Computed values

evGW0@PBEsol gives HfSnS<sub>4</sub> (space group I-4) a computed minimum vertical band gap of 3.271 eV.

GLLB-SC predicts that magnesite (MgCO<sub>3</sub>) (space group R-3c) has a computed minimum vertical band gap of 8.910 eV.

HSE06 hybrid DFT gives CsKLi<sub>2</sub>ZrS<sub>4</sub> (space group P2) a computed minimum vertical band gap of 4.100 eV and a hole effective mass m<sub>h</sub>* harmonically averaged over directions of 1.313 m₀.

GW (G₀W₀@r2SCAN) predicts that InAlN2 (space group P3m1) has a computed minimum vertical band gap of 2.164 eV. When Al0.5In0.5N (alloy, wurtzite, P63mc) is measured, the optical gap is 2.56 eV (film, sputtered on sapphire, degenerate n-type 10^20-10^21 cm-3, Burstein-Moss shifted).

DFT (PBEsol) gives Na<sub>2</sub>Pd<sub>3</sub>O<sub>4</sub> (space group Immm) (uniaxially strained by +2% along [001], zero transverse strain) a computed minimum vertical band gap of 0.352 eV.

HSE06 hybrid DFT predicts that Sr<sub>2</sub>ScNbO<sub>6</sub> (space group Fm-3m) (in the Sr<sub>2</sub>AlNbO<sub>6</sub> lattice) has a computed minimum vertical band gap of 4.513 eV.

B3PW91 predicts that Cd<sub>2</sub>GeSiN<sub>4</sub> (space group I-4) has a computed minimum vertical band gap of 3.241 eV.

rVV10 gives In2Ga2S3Se (space group Cm) (+3% biaxial strain in the (100) plane) (remark: doubtful: the gap is so narrow that the bands may be crossed or inverted) a computed minimum vertical band gap of 0.168 eV.

WC predicts that Sc<sub>3</sub>InAl<sub>2</sub>N<sub>6</sub> (space group Pmmm) has a computed minimum vertical band gap of 0.674 eV.

DFT (PBEsol) gives ordered PbS<sub>0.25</sub>Te<sub>0.75</sub> (space group C2/m) (uniaxial strain ∥ [010]: +0.75%) a computed minimum vertical band gap of 0.562 eV.

HSE06 hybrid DFT predicts that Rb<sub>2</sub>NaTa<sub>3</sub>O<sub>9</sub> (space group P-3m1) has a computed minimum vertical band gap of 3.778 eV.

HSE06 hybrid DFT predicts that CsRbLi<sub>4</sub>BiSb (space group Pmm2) has a computed minimum vertical band gap of 0.990 eV.